DFT results

| compound | system | theory | remark | highest filled level relative to the polar Pca21 film's (aligned at the anions) [eV] | lowest empty level relative to the polar Pca21 film's (aligned at the anions) [eV] |
|---|---|---|---|---|---|
| Pca2₁ HfO2 with 6.25% Gd on cation sites, compensated by vacancies on 1.56% of O sites | clamped to the polar phase's (111) plane at 0% biaxial strain, in its own lowest orientation, one quasi-random Hf30Gd2O63 cell | HSE06 on r2SCAN+rVV10 geometries | not checked against measurements; 4f levels left out | 0.00 | 0.00 |